{"formula": "AlAs5In6Sb2", "sg": "P1, no. 1", "case": "Va_As^× (site 5 of 5), supercell size: 28 atoms, reference: pure elements", "xc": "r2SCAN meta-GGA", "defect formation energy [eV]": 2.62}
{"formula": "beta-CdO4U", "case": "Va_U^×, supercell size: 24 atoms, reference: pure elements", "xc": "HSE06 hybrid DFT", "remark": "doubtful: it includes the strain energy of another functional's geometry", "defect formation energy [eV]": 24.14}
{"formula": "C2IKN2", "sg": "C2/m, no. 12", "case": "Va_K^×, supercell size: 24 atoms, reference: pure elements", "xc": "HSE06 hybrid DFT", "remark": "doubtful: it includes the strain energy of another functional's geometry", "defect formation energy [eV]": 5.69}
{"formula": "SrMg2PtGe", "sg": "I4mm", "case": "neutral Sr vacancy, 25-atom cell, from the pure elements", "xc": "r²SCAN-L", "remark": "doubtful: it includes the strain energy of another functional's geometry", "defect formation energy [eV]": 3.26}
{"formula": "TaNb4VN6", "sg": "R3", "case": "neutral Nb vacancy (site 2 of 2), 48-atom cell, from the pure elements", "xc": "PET-OMat-S (machine-learned potential)", "defect formation energy [eV]": 1.55}
{"formula": "U3Au3Sn4", "sg": "I-43d", "case": "neutral Au-on-Sn antisite, 40-atom cell, from the pure elements", "xc": "DFT (PBEsol)", "remark": "not the ground state", "defect formation energy [eV]": 0.80}
{"formula": "Zr3WN6", "sg": "Cmc21", "case": "neutral W vacancy, 40-atom cell, from the pure elements", "xc": "r2SCAN meta-GGA", "remark": "doubtful: it includes the strain energy of another functional's geometry", "defect formation energy [eV]": 4.75}
{"formula": "Br6CsNaPb2", "sg": "R3, no. 146", "case": "Va_Br^× (site 2 of 2), supercell size: 30 atoms, reference: pure elements", "xc": "DFT (PBEsol)", "defect formation energy [eV]": 3.00}
{"formula": "Pt3Se10SnZr", "sg": "P3m1, no. 156", "case": "Va_Pt^× (site 2 of 3), supercell size: 45 atoms, reference: pure elements", "xc": "rMS-RPBEl", "remark": "doubtful: it includes the strain energy of another functional's geometry", "defect formation energy [eV]": 3.63}
{"formula": "MoN2Ti", "sg": "P63/mmc, no. 194", "case": "Ti_Mo^×, supercell size: 32 atoms, reference: pure elements", "xc": "MACE-MPA-0 (machine-learned potential)", "defect formation energy [eV]": -2.11}
{"formula": "Sb4Sn3", "sg": "P-43m, no. 215", "case": "Va_Sb^×, Sb-rich limit, 28-atom supercell", "xc": "HSE06 hybrid DFT", "remark": "doubtful: it includes the strain energy of another functional's geometry", "defect formation energy [eV]": 1.41}
{"formula": "BrCoTe", "sg": "Pmmn, no. 59", "case": "Br_Te^×, supercell size: 24 atoms, reference: pure elements", "xc": "BEEF-vdW", "remark": "doubtful: it includes the strain energy of another functional's geometry", "defect formation energy [eV]": 0.06}
{"formula": "GaIn5Sb6", "sg": "P2, no. 3", "case": "Va_In^× (site 1 of 3), supercell size: 24 atoms, reference: pure elements", "xc": "PET-MAD-S 1.6 (machine-learned potential)", "defect formation energy [eV]": 2.75}
{"formula": "Nb3Ru6Ta2Ti", "sg": "I4mm, no. 107", "case": "Va_Ta^× (next to 1 Nb, 8 Ru, 4 Ta and 1 Ti), supercell size: 24 atoms, reference: pure elements", "xc": "DFT (PBEsol)", "defect formation energy [eV]": 2.16}
{"formula": "Hf2RhTi3", "sg": "R-3m, no. 166", "case": "Ti_Hf^×, supercell size: 24 atoms, reference: pure elements", "xc": "optPBE-vdW", "remark": "doubtful: it includes the strain energy of another functional's geometry", "defect formation energy [eV]": 0.25}
{"formula": "ordered W2.5Mo2.5Ge3", "sg": "P1, no. 1", "case": "W_Mo^× (6-fold site), supercell size: 32 atoms, reference: pure elements", "xc": "r2SCAN meta-GGA", "defect formation energy [eV]": 0.46}